Compound, System, Functional, Result
Cl-covered Si(001)-2×1, "reaction GeH2(g) + Cl* → GeH2Cl* (insertion in a surface bond) at a surface Ge atom next to Si, surface cell area 2.36 nm²", r2SCAN+rVV10, "zero-point correction to E_a from the adsorbed state -0.01 eV; zero-point vibrational contribution to the energy of the activated complex, relative to the separated reactants 0.10 eV; zero-point vibrational energy (ZPVE) correction to the adsorption energy of the reactant before it reacts 0.11 eV; zero-point energy correction to the reaction energy from the separated reactants to the product 0.16 eV"
wurtzite-structure AlN containing 4.17 at.% calcium and 4.17 at.% germanium relative to total cations, "0 GPa, Al44Ca2Ge2N48 quasirandom supercell, single configuration", r2SCAN+rVV10, effective coordination number around Al 4.0; mean bond length at Al sites 1.893 Å; effective coordination number around Ca 4.0; mean bond length at Ca sites 2.216 Å; effective coordination number around Ge 4.0; mean bond length at Ge sites 1.876 Å